First-principles data

* Hf2TiCu4Si4 (Immm): r2SCAN meta-GGA unscreened plasma energy of free electrons 3.47 eV, least unscreened plasma energy over polarisations 3.12 eV, lowest plasmon 17.88 eV, sunlight absorbed by an opaque piece 48 %, daylight through a 10 nm film 21 %, width of hyperbolic range 0.00 eV